r²SCAN run on a-InGaZnO4 (low density, 5.53 g/cc), O atom (neighbours Ga at 1.86 Å (which has 4 O), Ga at 1.89 Å (3 O), Zn at 2.11 Å (3 O), Zn at 2.11 Å (4 O); 3.13 Å from the defect) at an O vacancy holding one H (charge -1; as H on metal; the missing O was bonded to 3 In and 1 Ga; nearest metals Ga at 1.9 Å, In at 2.6 Å, In at 2.7 Å, In at 3.1 Å and Ga at 3.2 Å) (remark: such values missed their lab check; a learned potential made the glass; metals trap two of the electrons, and in HSE06 such forms are almost never as stable as charge +1; includes a lasting rearrangement of the glass) finished: ¹⁷O quadrupolar coupling constant C_Q = 3.87 MHz, ηQ = 0.60